| Crystal | Symmetry | Case | Theory | Remark | Formation energy [eV] |
|---|---|---|---|---|---|
| Pt6GaGe | I-42m | neutral Ga vacancy, 32-atom cell, from the pure elements | PET-MAD-S 1.6 (machine-learned potential) | - | 2.6 |
| hafnium zirconium niobium sulfide Hf2Zr2NbS10 | #164 | neutral antisite S on the Zr sublattice, supercell size: 45 atoms, reference: pure elements | HSE06+D3(BJ) | doubtful: it includes the strain energy of another functional's geometry | 6.9 |
| indium gallium aluminum phosphide InGa2Al4P7 | #44 | neutral antisite In on the P sublattice (site 7 of 7), supercell size: 28 atoms, reference: pure elements | HSE06 | doubtful: it includes the strain energy of another functional's geometry | 3.0 |
| Ni6InGa intermetallic | #123 | neutral antisite In on the Ni sublattice (next to 4 In and 8 Ni), supercell size: 32 atoms, reference: pure elements | PET-OMat-S (machine-learned potential) | - | 0.7 |
| Ta4IrCo intermetallic | #124 | neutral vacant Ta site, supercell size: 24 atoms, reference: pure elements | HSE06 | doubtful: it includes the strain energy of another functional's geometry | 3.8 |
| titanium copper oxide Ti3Cu2O | #213 | neutral O self-interstitial, supercell size: 24 atoms, reference: pure elements | PBEsol | - | -2.9 |
| Ga5As3Te3 | Pmm2 | neutral Ga vacancy (next to 3 As and 1 Te), 66-atom cell, from the pure elements | PBEsol | - | 1.8 |
| Sc7NiI12 | R-3 | neutral Sc vacancy (10-fold site), 40-atom cell, from the pure elements | r2SCAN+rVV10 | doubtful: it includes the strain energy of another functional's geometry | 2.3 |
| CaScPt2Ga2 intermetallic | #164 | neutral antisite Pt on the Ga sublattice, supercell size: 36 atoms, reference: pure elements | r2SCAN | doubtful | 0.4 |
| gallium oxide Ga2O3 | #194 | neutral Ar interstitial, 40-site supercell, μ_O at the O-rich limit | HSE06 | - | 9.1 |
| Ag12Zn3Ga intermetallic | #123 | neutral antisite Zn on the Ag sublattice (site 1 of 5), supercell size: 32 atoms, reference: pure elements | r2SCAN+SOC | doubtful: it includes the strain energy of another functional's geometry | 0.0 |
| Ga5AlAs3Sb3 | Pm | neutral Al-on-Ga antisite (site 5 of 5), 24-atom cell, from the pure elements | r2SCAN | doubtful | -0.2 |